{"formula": "LiZnP", "sg": "F-43m", "case": "at 6 GPa", "experiment": "LiZnP (F-43m) at ambient pressure: band gap = 2.04 eV (direct)", "xc": "WC", "calculated energy gap [eV]": 1.10}
{"formula": "B2BaO7Sb2", "sg": "R32", "xc": "HSE06", "calculated energy gap [eV]": 3.39}
{"formula": "La2O7Ti2", "sg": "C2/m", "experiment": "La2O7Ti2 (monoclinic perovskite, P21): band gap = 3.8 eV", "xc": "GW (G0W0 from r2SCAN)", "calculated energy gap [eV]": 6.04}
{"formula": "CdHg3Se8Zn4", "sg": "P3m1", "case": "constrained to the CdHg3Zn4S8 lattice", "xc": "B1WC", "calculated energy gap [eV]": 0.88}